Computed values

r²SCAN gives argutite (germanium(IV) oxide) a frequency of the highest phonon mode of 26.4 THz, a directionally averaged slow transverse sound velocity of 4.49 km/s, an angle-averaged fast transverse acoustic (FTA) wave speed of 5.64 km/s and a direction-averaged v$_{LA}$ of 9.10 km/s.

r²SCAN gives β-trisilicon tetranitride a frequency of the highest phonon mode of 34.2 THz, a directionally averaged slow transverse sound velocity of 6.10 km/s, an angle-averaged fast transverse acoustic (FTA) wave speed of 6.98 km/s and a direction-averaged v$_{LA}$ of 11.5 km/s.